compound, theory, Ga-O distance (new bond in the first product) [Å], Ga-O Mayer bond order (new bond in the first product), Hirshfeld charge on the Ga in the first product [e], H-C distance (new bond in the second product) [Å], H-C Mayer bond order (new bond in the second product)
the gas-phase protolysis Ga(C2H5)2(OH) + H2O → Ga(C2H5)(OH)2 + C2H6, ωB97X-D3(BJ), 1.80, 1.10, 0.60, 1.10, 0.98